According to r2SCAN on HSE06 geometries, Fe at the Sn position in cassiterite (SnO<sub>2</sub>) (charge 0, spin 2, about D2h symmetry, nucleus: Sn with 6 O at 2.05 to 2.12 Å, 3.7 Å from the atom with the most spin, mean of 4 alike) (remark: the isotropic part lacks core polarization) has an isotropic ¹¹⁹Sn hyperfine coupling a of -21.1 MHz and an axial ¹¹⁹Sn hyperfine coupling b (A∥ = a + 2b) of -0.87 MHz.